{"compound": "In-Ga-Zn oxide (amorphous, 1:4:1 metal atomic ratio)", "system": "Zn atom (bonded to 4 O; 3.99 Å from the defect) at an O vacancy holding one H (charge +1; as H on metal; the missing O was bonded to 1 In and 2 Ga; nearest metals Ga at 2.0 Å, In at 2.1 Å, Ga at 2.2 Å, Ga at 3.1 Å and In at 3.6 Å)", "method": "r²SCAN", "remark": "such values missed their lab check; a learned potential made the glass", "⁶⁷Zn quadrupolar coupling constant C_Q [MHz]": 18.2, "EFG asymmetry parameter η": 0.39}